Calculated properties

BaCaCo<sub>2</sub>F<sub>8</sub> (No. 2)
functional: r²SCAN+U
u<sub>rms</sub>(Co) along a at 298 K: 0.112 Å
root mean square displacement (RMSD) of Co along the crystallographic b axis at 298 K: 0.099 Å
r.m.s. amplitude of thermal vibration of Co along the c-axis at T = 298 K: 0.094 Å
u<sub>rms</sub>(F) along a at 298 K: 0.131 Å
root mean square displacement (RMSD) of F along the crystallographic b axis at 298 K: 0.131 Å
r.m.s. amplitude of thermal vibration of F along the c-axis at T = 298 K: 0.120 Å

EuCuAs (No. 194)
functional: r2SCAN
r.m.s. amplitude of thermal vibration of Eu along the c-axis at T = 298 K: 0.087 Å
rms vibrational amplitude of europium in a direction perpendicular to c at 298 K: 0.090 Å
r.m.s. amplitude of thermal vibration of Cu along the c-axis at T = 298 K: 0.111 Å
rms vibrational amplitude of copper in a direction perpendicular to c at 298 K: 0.087 Å
r.m.s. amplitude of thermal vibration of As along the c-axis at T = 298 K: 0.106 Å
rms vibrational amplitude of arsenic in a direction perpendicular to c at 298 K: 0.074 Å

SrHf<sub>4</sub>(PO<sub>4</sub>)<sub>6</sub> (No. 148)
functional: r2SCAN
r.m.s. amplitude of thermal vibration of Sr along the c-axis at T = 298 K: 0.069 Å
rms vibrational amplitude of strontium in a direction perpendicular to c at 298 K: 0.208 Å
r.m.s. amplitude of thermal vibration of Hf along the c-axis at T = 298 K: 0.062 Å
rms vibrational amplitude of hafnium in a direction perpendicular to c at 298 K: 0.070 Å
r.m.s. amplitude of thermal vibration of P along the c-axis at T = 298 K: 0.076 Å
rms vibrational amplitude of phosphorus in a direction perpendicular to c at 298 K: 0.072 Å

Ni<sub>8</sub>GeSi<sub>7</sub> (No. 2)
functional: r2SCAN
u<sub>rms</sub>(Ni) along a at 298 K: 0.064 Å
root mean square displacement (RMSD) of Ni along the crystallographic b axis at 298 K: 0.064 Å
r.m.s. amplitude of thermal vibration of Ni along the c-axis at T = 298 K: 0.070 Å
u<sub>rms</sub>(Ge) along a at 298 K: 0.071 Å
root mean square displacement (RMSD) of Ge along the crystallographic b axis at 298 K: 0.065 Å
r.m.s. amplitude of thermal vibration of Ge along the c-axis at T = 298 K: 0.067 Å

Sr<sub>3</sub>ErRhO<sub>6</sub> (No. 167)
functional: r2SCAN
r.m.s. amplitude of thermal vibration of O along the c-axis at T = 298 K: 0.074 Å
rms vibrational amplitude of oxygen in a direction perpendicular to c at 298 K: 0.084 Å

Fe<sub>2</sub>GeS<sub>4</sub> (No. 62)
functional: r2SCAN
u<sub>rms</sub>(Fe) along a at 298 K: 0.104 Å
root mean square displacement (RMSD) of Fe along the crystallographic b axis at 298 K: 0.107 Å
r.m.s. amplitude of thermal vibration of Fe along the c-axis at T = 298 K: 0.102 Å
u<sub>rms</sub>(Ge) along a at 298 K: 0.089 Å
root mean square displacement (RMSD) of Ge along the crystallographic b axis at 298 K: 0.091 Å
r.m.s. amplitude of thermal vibration of Ge along the c-axis at T = 298 K: 0.078 Å

Ba2NiO6Ru (R-3m, no. 166)
functional: r²SCAN+U
r.m.s. amplitude of thermal vibration of O along the c-axis at T = 298 K: 0.099 Å
rms vibrational amplitude of oxygen in a direction perpendicular to c at 298 K: 0.096 Å

ZnPdGaO<sub>4</sub> (No. 12)
functional: r2SCAN
u<sub>rms</sub>(Ga) along a at 298 K: 0.063 Å
root mean square displacement (RMSD) of Ga along the crystallographic b axis at 298 K: 0.075 Å
r.m.s. amplitude of thermal vibration of Ga along the c-axis at T = 298 K: 0.069 Å
u<sub>rms</sub>(O) along a at 298 K: 0.072 Å
root mean square displacement (RMSD) of O along the crystallographic b axis at 298 K: 0.082 Å
r.m.s. amplitude of thermal vibration of O along the c-axis at T = 298 K: 0.080 Å

FeVSbO<sub>6</sub> (No. 102)
functional: r²SCAN+U
r.m.s. amplitude of thermal vibration of Fe along the c-axis at T = 298 K: 0.058 Å
rms vibrational amplitude of iron in a direction perpendicular to c at 298 K: 0.065 Å
r.m.s. amplitude of thermal vibration of V along the c-axis at T = 298 K: 0.053 Å
rms vibrational amplitude of vanadium in a direction perpendicular to c at 298 K: 0.061 Å
r.m.s. amplitude of thermal vibration of Sb along the c-axis at T = 298 K: 0.048 Å
rms vibrational amplitude of antimony in a direction perpendicular to c at 298 K: 0.053 Å

NaSnP (P63mc)
functional: r²SCAN+rVV10
r.m.s. amplitude of thermal vibration of Na along the c-axis at T = 298 K: 0.147 Å
rms vibrational amplitude of sodium in a direction perpendicular to c at 298 K: 0.164 Å
r.m.s. amplitude of thermal vibration of Sn along the c-axis at T = 298 K: 0.118 Å
rms vibrational amplitude of tin in a direction perpendicular to c at 298 K: 0.116 Å
r.m.s. amplitude of thermal vibration of P along the c-axis at T = 298 K: 0.135 Å
rms vibrational amplitude of phosphorus in a direction perpendicular to c at 298 K: 0.110 Å

melanothallite (Cu<sub>2</sub>OCl<sub>2</sub>)
functional: r2SCAN
u<sub>rms</sub>(Cu) along a at 298 K: 0.122 Å
root mean square displacement (RMSD) of Cu along the crystallographic b axis at 298 K: 0.106 Å
r.m.s. amplitude of thermal vibration of Cu along the c-axis at T = 298 K: 0.103 Å
u<sub>rms</sub>(O) along a at 298 K: 0.119 Å
root mean square displacement (RMSD) of O along the crystallographic b axis at 298 K: 0.102 Å
r.m.s. amplitude of thermal vibration of O along the c-axis at T = 298 K: 0.101 Å

K4BeAs2 (R-3m)
functional: r²SCAN+rVV10
r.m.s. amplitude of thermal vibration of K along the c-axis at T = 298 K: 0.201 Å
rms vibrational amplitude of potassium in a direction perpendicular to c at 298 K: 0.167 Å
r.m.s. amplitude of thermal vibration of Be along the c-axis at T = 298 K: 0.144 Å
rms vibrational amplitude of beryllium in a direction perpendicular to c at 298 K: 0.136 Å
r.m.s. amplitude of thermal vibration of As along the c-axis at T = 298 K: 0.138 Å
rms vibrational amplitude of arsenic in a direction perpendicular to c at 298 K: 0.160 Å

K<sub>3</sub>Tm(PO<sub>4</sub>)<sub>2</sub> (No. 11)
functional: r2SCAN
u<sub>rms</sub>(P) along a at 298 K: 0.077 Å
root mean square displacement (RMSD) of P along the crystallographic b axis at 298 K: 0.071 Å
r.m.s. amplitude of thermal vibration of P along the c-axis at T = 298 K: 0.069 Å
u<sub>rms</sub>(O) along a at 298 K: 0.107 Å
root mean square displacement (RMSD) of O along the crystallographic b axis at 298 K: 0.103 Å
r.m.s. amplitude of thermal vibration of O along the c-axis at T = 298 K: 0.095 Å

BaZnP<sub>2</sub>O<sub>7</sub> (No. 2)
functional: r2SCAN
u<sub>rms</sub>(Ba) along a at 298 K: 0.100 Å
root mean square displacement (RMSD) of Ba along the crystallographic b axis at 298 K: 0.100 Å
r.m.s. amplitude of thermal vibration of Ba along the c-axis at T = 298 K: 0.089 Å
u<sub>rms</sub>(Zn) along a at 298 K: 0.090 Å
root mean square displacement (RMSD) of Zn along the crystallographic b axis at 298 K: 0.110 Å
r.m.s. amplitude of thermal vibration of Zn along the c-axis at T = 298 K: 0.092 Å

stannite Cu<sub>2</sub>CoSnSe<sub>4</sub>
functional: r2SCAN
r.m.s. amplitude of thermal vibration of Se along the c-axis at T = 298 K: 0.098 Å
rms vibrational amplitude of selenium in a direction perpendicular to c at 298 K: 0.101 Å

SiSeS (No. 65)
functional: r²SCAN+rVV10
u<sub>rms</sub>(Si) along a at 298 K: 0.127 Å
root mean square displacement (RMSD) of Si along the crystallographic b axis at 298 K: 0.155 Å
r.m.s. amplitude of thermal vibration of Si along the c-axis at T = 298 K: 0.100 Å
u<sub>rms</sub>(Se) along a at 298 K: 0.123 Å
root mean square displacement (RMSD) of Se along the crystallographic b axis at 298 K: 0.187 Å
r.m.s. amplitude of thermal vibration of Se along the c-axis at T = 298 K: 0.105 Å

Cu<sub>2</sub>Al<sub>6</sub>O<sub>5</sub>(BO<sub>3</sub>)<sub>4</sub> (No. 8)
functional: r2SCAN
u<sub>rms</sub>(B) along a at 298 K: 0.071 Å
root mean square displacement (RMSD) of B along the crystallographic b axis at 298 K: 0.065 Å
r.m.s. amplitude of thermal vibration of B along the c-axis at T = 298 K: 0.071 Å
u<sub>rms</sub>(O) along a at 298 K: 0.080 Å
root mean square displacement (RMSD) of O along the crystallographic b axis at 298 K: 0.069 Å
r.m.s. amplitude of thermal vibration of O along the c-axis at T = 298 K: 0.079 Å

SrRuO<sub>4</sub> (No. 88)
functional: r2SCAN
r.m.s. amplitude of thermal vibration of Sr along the c-axis at T = 298 K: 0.092 Å
rms vibrational amplitude of strontium in a direction perpendicular to c at 298 K: 0.100 Å
r.m.s. amplitude of thermal vibration of Ru along the c-axis at T = 298 K: 0.111 Å
rms vibrational amplitude of ruthenium in a direction perpendicular to c at 298 K: 0.089 Å
r.m.s. amplitude of thermal vibration of O along the c-axis at T = 298 K: 0.119 Å
rms vibrational amplitude of oxygen in a direction perpendicular to c at 298 K: 0.124 Å

BaRh<sub>2</sub>Ge<sub>4</sub>S<sub>6</sub> (No. 61)
functional: r2SCAN
u<sub>rms</sub>(Ba) along a at 298 K: 0.100 Å
root mean square displacement (RMSD) of Ba along the crystallographic b axis at 298 K: 0.108 Å
r.m.s. amplitude of thermal vibration of Ba along the c-axis at T = 298 K: 0.103 Å
u<sub>rms</sub>(Rh) along a at 298 K: 0.060 Å
root mean square displacement (RMSD) of Rh along the crystallographic b axis at 298 K: 0.060 Å
r.m.s. amplitude of thermal vibration of Rh along the c-axis at T = 298 K: 0.061 Å

LaRuSi<sub>2</sub> (No. 11)
functional: r2SCAN
u<sub>rms</sub>(La) along a at 298 K: 0.077 Å
root mean square displacement (RMSD) of La along the crystallographic b axis at 298 K: 0.073 Å
r.m.s. amplitude of thermal vibration of La along the c-axis at T = 298 K: 0.064 Å
u<sub>rms</sub>(Ru) along a at 298 K: 0.059 Å
root mean square displacement (RMSD) of Ru along the crystallographic b axis at 298 K: 0.068 Å
r.m.s. amplitude of thermal vibration of Ru along the c-axis at T = 298 K: 0.062 Å

SrGeO3 (C2/c)
functional: r2SCAN
u<sub>rms</sub>(Sr) along a at 298 K: 0.113 Å
root mean square displacement (RMSD) of Sr along the crystallographic b axis at 298 K: 0.096 Å
r.m.s. amplitude of thermal vibration of Sr along the c-axis at T = 298 K: 0.108 Å
u<sub>rms</sub>(Ge) along a at 298 K: 0.074 Å
root mean square displacement (RMSD) of Ge along the crystallographic b axis at 298 K: 0.094 Å
r.m.s. amplitude of thermal vibration of Ge along the c-axis at T = 298 K: 0.077 Å

ScVCo<sub>2</sub>Sb<sub>2</sub> (No. 31)
functional: r2SCAN
u<sub>rms</sub>(Co) along a at 298 K: 0.066 Å
root mean square displacement (RMSD) of Co along the crystallographic b axis at 298 K: 0.067 Å
r.m.s. amplitude of thermal vibration of Co along the c-axis at T = 298 K: 0.065 Å
u<sub>rms</sub>(Sb) along a at 298 K: 0.064 Å
root mean square displacement (RMSD) of Sb along the crystallographic b axis at 298 K: 0.065 Å
r.m.s. amplitude of thermal vibration of Sb along the c-axis at T = 298 K: 0.063 Å

wurtzite MgO
functional: r2SCAN
r.m.s. amplitude of thermal vibration of Mg along the c-axis at T = 298 K: 0.081 Å
rms vibrational amplitude of magnesium in a direction perpendicular to c at 298 K: 0.073 Å
r.m.s. amplitude of thermal vibration of O along the c-axis at T = 298 K: 0.082 Å
rms vibrational amplitude of oxygen in a direction perpendicular to c at 298 K: 0.074 Å

Li<sub>4</sub>Zn(NH<sub>2</sub>)<sub>6</sub> (No. 20)
functional: r2SCAN
u<sub>rms</sub>(Li) along a at 298 K: 0.141 Å
root mean square displacement (RMSD) of Li along the crystallographic b axis at 298 K: 0.127 Å
r.m.s. amplitude of thermal vibration of Li along the c-axis at T = 298 K: 0.141 Å
u<sub>rms</sub>(Zn) along a at 298 K: 0.136 Å
root mean square displacement (RMSD) of Zn along the crystallographic b axis at 298 K: 0.100 Å
r.m.s. amplitude of thermal vibration of Zn along the c-axis at T = 298 K: 0.139 Å